{"formula": "a-InGaZnO4 cooled at a rate of 3 × 10¹² K/s", "case": "In atom (neighbours O at 2.09, 2.13, 2.24, 2.26, 2.27 and 2.29 Å; nearest metal Ga at 3.07 Å; 4.62 Å from the defect) at an O vacancy (charge +1; the missing O was bonded to 3 In; nearest metals In at 1.8 Å, In at 2.3 Å, In at 2.4 Å, Ga at 2.9 Å and Ga at 3.5 Å)", "xc": "HSE06 on r2SCAN geometries", "remark": "a learned potential made the glass; it may ionize in a larger cell; this form is never the stable one in HSE06", "s-channel spin population in the atom's projector augmented-wave sphere [electrons]": 0.005, "p-electron spin moment of the atom within its PAW sphere [electrons]": 0.001, "local d spin magnetization in the PAW sphere [electrons]": 0.000}
{"formula": "amorphous InGaZnO_x (In/Ga/Zn molar ratio 4/2/3)", "case": "Zn atom (neighbours O at 1.92, 1.96, 1.99 and 2.02 Å; nearest metal Ga at 3.07 Å; 2.33 Å from the defect) at an O vacancy (charge +1; the missing O was bonded to 1 In, 1 Ga and 1 Zn; nearest metals Ga at 1.9 Å, Zn at 2.3 Å, In at 2.6 Å, Zn at 3.0 Å and In at 3.5 Å)", "xc": "HSE06 on r2SCAN geometries", "remark": "a learned potential made the glass; it may ionize in a larger cell; this form is never the stable one in HSE06", "s-channel spin population in the atom's projector augmented-wave sphere [electrons]": 0.000, "p-electron spin moment of the atom within its PAW sphere [electrons]": 0.004, "local d spin magnetization in the PAW sphere [electrons]": 0.008}
{"formula": "amorphous InGaZnO_x (In/Ga/Zn molar ratio 3/2/1)", "case": "Zn atom (neighbours O at 1.94, 2.04, 2.10 and 2.10 Å; nearest metal Ga at 2.81 Å; 3.31 Å from the defect) at an O vacancy holding one H (charge 0; as H on metal; the missing O was bonded to 2 In and 1 Ga; nearest metals Ga at 1.9 Å, In at 2.0 Å, In at 2.3 Å, Ga at 3.3 Å and Zn at 3.4 Å)", "xc": "HSE06 on r2SCAN geometries", "remark": "a learned potential made the glass; it may ionize in a larger cell; this form is never the stable one in HSE06", "s-channel spin population in the atom's projector augmented-wave sphere [electrons]": 0.014, "p-electron spin moment of the atom within its PAW sphere [electrons]": 0.018, "local d spin magnetization in the PAW sphere [electrons]": 0.016}
{"formula": "amorphous InGaZnO_x (In/Ga/Zn molar ratio 1/2/1)", "case": "Ga atom (neighbours O at 1.89, 1.90 and 1.93 Å; nearest metal Ga at 2.88 Å; 1.68 Å from the defect) with the most spin in its sphere at an O vacancy (charge +1; the missing O was bonded to 2 Ga and 1 Zn; nearest metals Ga at 1.7 Å, Zn at 2.0 Å, Ga at 2.6 Å, Zn at 3.4 Å and Ga at 3.5 Å)", "xc": "DFT (r2SCAN)", "remark": "a learned potential made the glass; this form is never the stable one in HSE06", "s-channel spin population in the atom's projector augmented-wave sphere [electrons]": 0.173, "p-electron spin moment of the atom within its PAW sphere [electrons]": 0.134, "local d spin magnetization in the PAW sphere [electrons]": 0.000}
{"formula": "glassy Ga2O3", "case": "Ga atom (neighbours O at 1.81, 1.83, 1.90 and 1.90 Å; nearest metal Ga at 3.02 Å; 4.14 Å from the defect) at interstitial H (charge 0; as H on metal; nearest metals Ga at 1.8 Å, Ga at 1.9 Å, Ga at 2.4 Å, Ga at 2.9 Å and Ga at 3.0 Å)", "xc": "DFT (r2SCAN)", "remark": "a learned potential made the glass; the structure isn't a minimum in HSE06; this form is never the stable one in HSE06", "s-channel spin population in the atom's projector augmented-wave sphere [electrons]": 0.002, "p-electron spin moment of the atom within its PAW sphere [electrons]": 0.003, "local d spin magnetization in the PAW sphere [electrons]": 0.002}
{"formula": "amorphous indium zinc oxide with an atomic In:Zn ratio of 1:3", "case": "O atom (neighbours Zn at 2.01 Å (which has 4 O), Zn at 2.03 Å (4 O), Zn at 2.06 Å (5 O), In at 2.24 Å (4 O), Zn at 2.29 Å (5 O); 3.38 Å from the defect) at an O vacancy (charge +1; the missing O was bonded to 2 In and 2 Zn; nearest metals In at 1.8 Å, Zn at 2.3 Å, In at 2.6 Å, Zn at 3.2 Å and Zn at 3.3 Å)", "xc": "LAK on r2SCAN geometries", "remark": "a learned potential made the glass; it may ionize in a larger cell; this form is never the stable one in HSE06", "s-channel spin population in the atom's projector augmented-wave sphere [electrons]": 0.004, "p-electron spin moment of the atom within its PAW sphere [electrons]": 0.038}
{"formula": "amorphous gallium zinc oxide with an atomic Ga:Zn ratio of 1:5", "case": "Zn atom (neighbours O at 1.97, 1.98, 2.01 and 2.04 Å; H at 1.82 Å; nearest metal Zn at 2.82 Å; 1.82 Å from the defect) at interstitial H (charge 0; as H on metal; nearest metals Zn at 1.8 Å, Zn at 1.8 Å, Zn at 2.7 Å, Zn at 2.9 Å and Zn at 2.9 Å)", "xc": "LAK on r2SCAN geometries", "remark": "a learned potential made the glass; this form is never the stable one in HSE06", "s-channel spin population in the atom's projector augmented-wave sphere [electrons]": -0.011, "p-electron spin moment of the atom within its PAW sphere [electrons]": -0.004, "local d spin magnetization in the PAW sphere [electrons]": 0.079}
{"formula": "amorphous In-Ga-Zn oxide (In:Ga:Zn = 1:4:1)", "case": "In atom (neighbours O at 2.08, 2.13, 2.15, 2.25 and 2.27 Å; nearest metal Ga at 2.85 Å; 2.31 Å from the defect) at an O vacancy (charge +1; the missing O was bonded to 1 In, 2 Ga and 1 Zn; nearest metals Ga at 1.8 Å, In at 2.3 Å, Zn at 2.7 Å, Ga at 2.8 Å and Zn at 3.2 Å)", "xc": "DFT (r2SCAN)", "remark": "a learned potential made the glass; this form is never the stable one in HSE06", "s-channel spin population in the atom's projector augmented-wave sphere [electrons]": 0.033, "p-electron spin moment of the atom within its PAW sphere [electrons]": 0.026, "local d spin magnetization in the PAW sphere [electrons]": 0.010}
{"formula": "amorphous InGaZnO_x (In/Ga/Zn molar ratio 5/1/3)", "case": "Ga atom (neighbours O at 1.82, 1.83 and 1.86 Å; nearest metal Zn at 2.84 Å; 1.65 Å from the defect) with the most spin in its sphere at an O vacancy (charge +1; the missing O was bonded to 1 In, 1 Ga and 1 Zn; nearest metals Ga at 1.6 Å, Zn at 1.7 Å, In at 2.3 Å, Zn at 3.4 Å and In at 3.5 Å)", "xc": "LAK on r2SCAN geometries", "remark": "a learned potential made the glass; it may ionize in a larger cell; this form is never the stable one in HSE06", "s-channel spin population in the atom's projector augmented-wave sphere [electrons]": 0.062, "p-electron spin moment of the atom within its PAW sphere [electrons]": 0.089, "local d spin magnetization in the PAW sphere [electrons]": 0.012}
{"formula": "amorphous InGaZnO_x (In/Ga/Zn molar ratio 5/1/6)", "case": "O atom (neighbours Zn at 1.91 Å (which has 3 O), Zn at 1.99 Å (4 O), Zn at 2.14 Å (4 O), In at 2.32 Å (6 O); 2.78 Å from the defect) at an O vacancy (charge +1; the missing O was bonded to 1 In and 2 Zn; nearest metals Zn at 1.9 Å, Zn at 1.9 Å, In at 2.3 Å, Zn at 2.8 Å and Zn at 3.1 Å)", "xc": "LAK on r2SCAN geometries", "remark": "a learned potential made the glass; it may ionize in a larger cell; this form is never the stable one in HSE06", "s-channel spin population in the atom's projector augmented-wave sphere [electrons]": 0.005, "p-electron spin moment of the atom within its PAW sphere [electrons]": 0.050}
{"formula": "amorphous In-Ga-Zn oxide (In:Ga:Zn = 2:1:2)", "case": "H atom (neighbours Ga at 1.75 Å (which has 4 O), Ga at 1.87 Å (4 O); nearest O at 2.56 and 2.60 Å) at an O vacancy holding one H (charge 0; as H on metal; the missing O was bonded to 2 In and 1 Ga; nearest metals Ga at 1.6 Å, In at 1.8 Å, In at 3.2 Å, Ga at 3.2 Å and Zn at 3.5 Å)", "xc": "LAK on r2SCAN geometries", "remark": "a learned potential made the glass; this form is never the stable one in HSE06", "s-channel spin population in the atom's projector augmented-wave sphere [electrons]": 0.027}
{"formula": "amorphous InGaZnO_x (In/Ga/Zn molar ratio 1/3/6)", "case": "Ga atom (neighbours O at 1.79, 1.84, 1.88 and 1.90 Å; nearest metal Zn at 2.75 Å; 6.15 Å from the defect) at an O vacancy holding one H (charge 0; as H on metal; the missing O was bonded to 1 Ga and 3 Zn; nearest metals Ga at 1.8 Å, Zn at 1.9 Å, Zn at 2.2 Å, Zn at 2.7 Å and Zn at 3.3 Å)", "xc": "DFT (r2SCAN)", "remark": "a learned potential made the glass; this form is never the stable one in HSE06", "s-channel spin population in the atom's projector augmented-wave sphere [electrons]": 0.003, "p-electron spin moment of the atom within its PAW sphere [electrons]": 0.003, "local d spin magnetization in the PAW sphere [electrons]": 0.001}
{"formula": "amorphous InGaZnO_x (In/Ga/Zn molar ratio 2/1/1)", "case": "Ga atom (neighbours O at 1.86, 1.91, 1.95, 1.97 and 2.02 Å; H at 1.90 Å; nearest metal Zn at 2.86 Å; 1.9 Å from the defect) at interstitial H (charge 0; as H on metal; nearest metals Ga at 1.9 Å, Zn at 2.6 Å, Ga at 2.7 Å, Ga at 2.8 Å and In at 2.9 Å)", "xc": "LAK on r2SCAN geometries", "remark": "a learned potential made the glass; this form is never the stable one in HSE06", "s-channel spin population in the atom's projector augmented-wave sphere [electrons]": -0.012, "p-electron spin moment of the atom within its PAW sphere [electrons]": -0.008, "local d spin magnetization in the PAW sphere [electrons]": 0.028}
{"formula": "amorphous InGaZnO_x (In/Ga/Zn molar ratio 10/1/1)", "case": "O atom (neighbours Ga at 1.87 Å (which has 4 O), In at 2.07 Å (5 O), In at 2.09 Å (3 O); 3.29 Å from the defect) at an O vacancy (charge +1; the missing O was bonded to 3 In; nearest metals In at 1.7 Å, In at 2.2 Å, In at 2.3 Å, In at 3.2 Å and In at 3.6 Å)", "xc": "LAK on r2SCAN geometries", "remark": "a learned potential made the glass; this form is never the stable one in HSE06", "s-channel spin population in the atom's projector augmented-wave sphere [electrons]": 0.004, "p-electron spin moment of the atom within its PAW sphere [electrons]": 0.050}
{"formula": "amorphous InGaZnO_x (In/Ga/Zn molar ratio 1/1/2)", "case": "Ga atom (neighbours O at 1.84, 1.87, 1.88 and 1.92 Å; H at 1.96 Å; nearest metal Ga at 2.80 Å; 1.96 Å from the defect) at interstitial H (charge 0; as H on metal; nearest metals Zn at 1.7 Å, Ga at 2.0 Å, Zn at 2.3 Å, Ga at 2.5 Å and Ga at 3.4 Å)", "xc": "DFT (r2SCAN)", "remark": "a learned potential made the glass; the structure isn't a minimum in HSE06; this form is never the stable one in HSE06", "s-channel spin population in the atom's projector augmented-wave sphere [electrons]": -0.007, "p-electron spin moment of the atom within its PAW sphere [electrons]": -0.003, "local d spin magnetization in the PAW sphere [electrons]": 0.016}
{"formula": "amorphous indium zinc oxide with an atomic In:Zn ratio of 1:1", "case": "O atom (neighbours Zn at 1.96 Å (which has 4 O), In at 2.04 Å (5 O), In at 2.14 Å (5 O); 3.66 Å from the defect) at an O vacancy holding two H (charge +1; as two H on metals; the missing O was bonded to 2 In and 1 Zn; nearest metals Zn at 1.8 Å, In at 2.1 Å, In at 2.2 Å, In at 3.2 Å and In at 3.4 Å)", "xc": "LAK on r2SCAN geometries", "remark": "a learned potential made the glass; the structure isn't a minimum in HSE06; this form is never the stable one in HSE06", "s-channel spin population in the atom's projector augmented-wave sphere [electrons]": 0.002, "p-electron spin moment of the atom within its PAW sphere [electrons]": 0.060}